First-principles data

compound, symmetry, functional, volume [Å³ per atom]
HfSnCO, R3m, SevenNet-0 (machine-learned potential), 17.7
Pb₂CSn, P4̄m2, PET-OMAD-S (machine-learned potential), 26.1